Computed values

| compound | symmetry | method | heat of formation [eV atom⁻¹] |
|---|---|---|---|
| Y$_{2}$Sc$_{2}$GeBiTe$_{2}$ | P2/m | BEEF-vdW | -1.00 |